Calculated properties

r2SCAN meta-GGA predicts that As2Pd6Se in #12 has a ħω_p (intraband, unscreened) of 3.92 eV, a lowest bare plasma energy over all polarisations of 3.03 eV, a lowest plasmon energy of 16.38 eV, a plasmonic FOM (−Re ε/Im ε) at 633 nm of 0.28, an absorptance averaged over the solar spectrum in the opaque limit of 39 % and a fraction of daylight transmitted by a 10-nm-thick film of 27 %.
r2SCAN meta-GGA gives the yttrium rhodium gold carbide Y2RhAuC in #123 a ħω_p (intraband, unscreened) of 4.13 eV, a lowest bare plasma energy over all polarisations of 4.01 eV, a lowest plasmon energy of 13.25 eV, an absorptance averaged over the solar spectrum in the opaque limit of 46 %, a fraction of daylight transmitted by a 10-nm-thick film of 29 % and a spectral extent of optical hyperbolicity of 0.00 eV.
r2SCAN+rVV10 predicts that the praseodymium copper bromide Pr4CuBr5 in #12 has a ħω_p (intraband, unscreened) of 1.18 eV, a lowest bare plasma energy over all polarisations of 0.68 eV, a lowest plasmon energy of 10.19 eV, an absorptance averaged over the solar spectrum in the opaque limit of 70 %, a fraction of daylight transmitted by a 10-nm-thick film of 70 % and a spectral extent of optical hyperbolicity of 0.35 eV.
r2SCAN meta-GGA predicts that BaAg2AuZn in Imm2 has a ħω_p (intraband, unscreened) of 4.86 eV, a lowest bare plasma energy over all polarisations of 4.46 eV, a lowest plasmon energy of 7.62 eV, a plasmonic FOM (−Re ε/Im ε) at 633 nm of 0.78, an absorptance averaged over the solar spectrum in the opaque limit of 33 % and a fraction of daylight transmitted by a 10-nm-thick film of 34 %.
r2SCAN meta-GGA predicts that Ca2NiPdSn4 in Amm2 has a ħω_p (intraband, unscreened) of 4.62 eV, a lowest bare plasma energy over all polarisations of 4.45 eV, a lowest plasmon energy of 13.14 eV, an absorptance averaged over the solar spectrum in the opaque limit of 44 %, a fraction of daylight transmitted by a 10-nm-thick film of 27 % and a spectral extent of optical hyperbolicity of 0.00 eV.
r2SCAN meta-GGA gives Pd2AgAu in P4/mmm a ħω_p (intraband, unscreened) of 6.16 eV, a lowest bare plasma energy over all polarisations of 6.01 eV, a plasmonic FOM (−Re ε/Im ε) at 633 nm of 0.36, an absorptance averaged over the solar spectrum in the opaque limit of 35 %, a fraction of daylight transmitted by a 10-nm-thick film of 29 % and a spectral extent of optical hyperbolicity of 0.00 eV.
r2SCAN meta-GGA gives intermetallic Sc4Pd15In in #123 a ħω_p (intraband, unscreened) of 3.93 eV, a lowest bare plasma energy over all polarisations of 3.11 eV, a lowest plasmon energy of 8.98 eV, an absorptance averaged over the solar spectrum in the opaque limit of 44 %, a fraction of daylight transmitted by a 10-nm-thick film of 12 % and a spectral extent of optical hyperbolicity of 0.00 eV.
r2SCAN meta-GGA predicts that the barium platinum tin germanide Ba2Pt4SnGe3 in #115 has a ħω_p (intraband, unscreened) of 4.36 eV, a lowest bare plasma energy over all polarisations of 2.95 eV, a lowest plasmon energy of 12.49 eV, a plasmonic FOM (−Re ε/Im ε) at 633 nm of 0.46, an absorptance averaged over the solar spectrum in the opaque limit of 39 % and a fraction of daylight transmitted by a 10-nm-thick film of 32 %.